Task: estimate the r2SCAN meta-GGA result for Au5Pd6Zr [Cmmm, orthorhombic].
Answer: density 14.51 g/cm^3, energy relative to the most stable decomposition products -21 meV per atom, crystal binding energy relative to isolated atoms 4.33 eV per atom and DOS at the Fermi level 0.34 per eV per atom

Task: estimate the B3LYP result for O16SnZn15 [Cm, monoclinic] (non-spin-polarized).
Answer: density 5.56 g/cm^3

Task: estimate the r2SCAN meta-GGA result for CeHfNi2 [Amm2, orthorhombic].
Answer: density 10.17 g/cm^3, energy relative to the most stable decomposition products 116 meV per atom, crystal binding energy relative to isolated atoms 5.24 eV per atom and DOS at the Fermi level 0.80 per eV per atom

Task: estimate the r2SCAN+U result for Ca8Fe8La8Mn7O48Zr [P1, triclinic].
Answer: density 5.64 g/cm^3 and energy relative to the most stable decomposition products 10 meV per atom

Q: What does rVV10 give for GeI2Th2 [R-3m, rhombohedral]?
A: The density is 7.38 g/cm^3, the energy relative to the most stable decomposition products is -92 meV per atom and the DOS at the Fermi level is 0.43 per eV per atom.

Task: estimate the r2SCAN meta-GGA result for Sc5Zr4N10 [C2/m].
Answer: density 5.25 g/cm^3, energy relative to the most stable decomposition products 45 meV per atom, crystal binding energy relative to isolated atoms 6.77 eV per atom and DOS at the Fermi level 0.12 per eV per atom

Q: What does r2SCAN meta-GGA give for HoCo4Ni [P-6m2]?
A: The density is 9.40 g/cm^3, the energy relative to the most stable decomposition products is 49 meV per atom and the DOS at the Fermi level is 0.62 per eV per atom.

Task: estimate the r2SCAN meta-GGA result for MgO2Zn [Pmc21, orthorhombic].
Answer: density 4.28 g/cm^3, energy relative to the most stable decomposition products 51 meV per atom and crystal binding energy relative to isolated atoms 4.47 eV per atom

Task: estimate the r2SCAN+rVV10 result for SbSn4Sr3 [Cmc21, orthorhombic].
Answer: density 5.73 g/cm^3, energy relative to the most stable decomposition products 87 meV per atom, crystal binding energy relative to isolated atoms 3.49 eV per atom and DOS at the Fermi level 0.31 per eV per atom

Q: What does r2SCAN meta-GGA give for Cr3IrN [Pm-3m]?
A: The density is 10.27 g/cm^3, the energy relative to the most stable decomposition products is 94 meV per atom, the crystal binding energy relative to isolated atoms is 4.81 eV per atom and the DOS at the Fermi level is 0.58 per eV per atom.

Q: What does r2SCAN meta-GGA give for cubic Laves phase Ir2Nd?
A: The density is 15.70 g/cm^3, the energy relative to the most stable decomposition products is -124 meV per atom and the DOS at the Fermi level is 0.40 per eV per atom.

Task: estimate the r2SCAN meta-GGA result for Nb3SSe3 [P63/m, hexagonal].
Answer: density 6.21 g/cm^3, energy relative to the most stable decomposition products -12 meV per atom, crystal binding energy relative to isolated atoms 5.37 eV per atom and DOS at the Fermi level 0.45 per eV per atom